Computed values

Calculations on a C atom (in C5H9O2; bonded to 3 H and C; one of 3 alike) of reacted tBuCOOH (split into C5H9O2 (on Si) and H (on O)) on dehydrated a-SiO2 surface carrying free OH groups (1.4 per nm²) alongside strained, exposed Si atoms (adsorbed at a surface density of 0.69 × 10¹⁴ per cm²) with r2SCAN on r2SCAN+rVV10 geometries (remark: one small patch, and a learned potential made the glass; the surface is metastable, as it has a lower form; other products may be lower) yield a C Bader charge (ground state) of 0.02 e, a C Bader charge (core-hole state, incl. hole charge) of -1.07 e, a core-hole-induced increase in the adsorbate's Bader electron count (overestimates CT) of 0.05 and a range of initial-state C 1s core-level shifts among like atoms (max − min) of 0.26 eV.